Computed values

According to HSE06, interstitial O in amorphous InGaZnO4 (at a site where it rests at charge 0 as a peroxide ion, with O bonded to Zn at 2.05 Å, Ga at 2.07 Å, and O bonded to Ga at 1.95 Å, Zn at 2.10 Å, In at 2.28 Å) (remark: a learned potential made the glass; not checked against measurements, and a related check on crystals missed; a single hole may be bound too weakly; one site in one model) has an effective electron–electron correlation energy U of -0.09 eV.